Calculated properties

With PBEsol, we obtain for PaBr₄ (protactinium tetrabromide) (I4₁/amd, tetragonal) a lowest optical phonon at the zone centre (negative if imaginary) of 11.29 cm⁻¹. With LDA, we obtain for Al₂AsN (Pmn2₁, orthorhombic) a lowest optical phonon at the zone centre (negative if imaginary) of 91.66 cm⁻¹. With SevenNet-0+D3(BJ) (machine-learned potential), we obtain for BaK₂MgO₈P₂ (P3̄m1, trigonal) a lowest optical phonon at the zone centre (negative if imaginary) of 60.79 cm⁻¹. Calculations on AlAs₃Ga₂ (Imm2, orthorhombic) with LDA yield a lowest optical phonon at the zone centre (negative if imaginary) of 75.91 cm⁻¹. Calculations on Heusler Fe₂SnTi (-2.4% equibiaxial strain in (001)) with PBEsol yield a lowest optical phonon at the zone centre (negative if imaginary) of 223.5 cm⁻¹. With PBEsol, we obtain for AlAs₃In₂ (Imm2, orthorhombic) a lowest optical phonon at the zone centre (negative if imaginary) of 52.74 cm⁻¹. Calculations on ScTaC2 (R-3m) with SevenNet-0 (machine-learned potential) yield a lowest optical phonon at the zone centre (negative if imaginary) of 153.6 cm⁻¹. Calculations on a 2D sheet of GeSe₆Sn₂ (biaxial in-plane strain ε = +3%) with PET-OMat-S (machine-learned potential) yield a lowest optical phonon at the zone centre (negative if imaginary) of 53.19 cm⁻¹.